r²SCAN gives a Ga atom (neighbours O at 1.78, 1.84, 1.90 and 1.91 Å; nearest metal Ga at 2.92 Å; 4.43 Å from the defect) at an O vacancy (charge +1; the missing O was bonded to 3 Ga; nearest metals Ga at 1.5 Å, Ga at 1.9 Å, Ga at 2.2 Å, Ga at 3.2 Å and Ga at 3.6 Å) in amorphous Ga-Zn-O with Ga:Zn = 5:1 (remark: a learned potential made the glass; this form is never the stable one in HSE06) a s-orbital spin population in the atom's PAW sphere of 0.001 electrons, an atomic p spin population (PAW sphere) of 0.002 electrons and a nd↑ − nd↓ in the atom's PAW sphere of 0.001 electrons.
r2SCAN+rVV10 gives the reaction O-H* + Ru(EtCp)2 → O-Ru(EtCp)* + EtCpH (Ru(EtCp)2 = bis(ethylcyclopentadienyl)ruthenium) at a full inhibitor layer of pyridine (bound by pyridine + H* → C5H6N*; 1.4 per nm²) on amorphous TiO2 with 4.1 OH per nm² (1.46 nm² cell) (remark: one patch of a glass that a learned potential made; the reference layer relaxed to a lower form) a d(H–C) of the reacting pair at the TS of 1.36 Å, a d(Ru–O) of the reacting pair at the TS of 2.09 Å, a d(O–H) of the reacting pair at the TS of 1.26 Å, a smallest of 5 reacting Ru–C interatomic distances at the saddle point of 2.16 Å and a longest of the 5 reacting Ru–C distances at the transition state of 3.08 Å.
RPBE ΔSCF on r2SCAN+rVV10 geometries gives a Cl atom (in ClMoO2; bonded to Mo) of reacted MoO2Cl2 (split into ClMoO2 (on Cu) and Cl (on Cu)) on uncovered (100) face of copper (at a coverage of 0.99/nm²) (remark: its lab check passed, but had no case like this; other products may be lower) a Cl 2p3/2 core-level binding energy relative to EF (calibrated against one experimental peak) of 198.65 eV.
scalar-relativistic MP2 predicts that the isolated neutral Se–Pb diatomic system (energies in the center-of-mass system, classical scattering by the repulsive branch of the lowest state identified) (remark: not checked against measurements) has a momentum-transfer cross section at 100 eV of 5.13 Å², a momentum-transfer cross section at 300 eV of 3.34 Å² and a momentum-transfer cross section at 1000 eV of 1.92 Å².
r²SCAN gives a Ga atom (bonded to 4 O; 2.69 Å from the defect) at interstitial H (charge +1; as a hydroxyl; nearest metals In at 2.6 Å, Ga at 2.7 Å, Zn at 2.7 Å, Zn at 2.8 Å and Ga at 3.0 Å) in glassy InGaZnO4 (remark: not checked against measurements; a learned potential made the glass; without the cell's charged background, about 0.2 eV higher per unit of positive charge; with the core hole its sign may differ) a Ga 1s BE shift (initial state only) vs. mean Ga BE of the defect-free film of 0.37 eV and a Ga 1s binding energy shift in the initial-state approximation, relative to the same atom without the defect of 0.22 eV.
a collision-limit estimate on ωB97M(2)//PBE0-D3(BJ) with Lindemann falloff gives the gas-phase reaction CH3NCO → CH3N + CO (remark: not checked against measurements; the products need a change of spin) a log10 of the upper-bound rate coefficient in s⁻¹ (300 °C, 100 Pa N2 buffer gas) of -12.3.
B3LYP-D4/C-PCM with 12 explicit outer waters predicts that [ZrF2(H2O)6]²⁺ in aqueous solution (DD-8 geometry, singlet) has an average Zr–F bond length of 2.016 Å, a d_avg(Zr–OH₂) of 2.270 Å, a no. of H-bonds donated to outer H₂O of 10 and a number of hydrogen bonds donated to the solute by outer-shell water molecules of 2.
GGA-PBEsol predicts that Rh grown pseudomorphically on V(100) (remark: the same calculation in r2SCAN+rVV10 missed its lab check on wetting) has a film growth energy per atom for ML 1 with unstrained bulk metal as the reference (negative sign = wetting) of -1.15 eV, an energy per atom to add ML 2, referenced to strain-free bulk metal of 0.90 eV, an energy per atom to add ML 3, referenced to strain-free bulk metal of 0.11 eV, a surface energy change Δγ at 1 ML, with the film metal referenced to its bulk of -2.10 J/m2, a binding energy per atom of the first monolayer relative to free atoms (positive = bound) of 7.82 eV and an energy of the substrate-capped first monolayer relative to the uncapped overlayer, per film atom of 0.57 eV.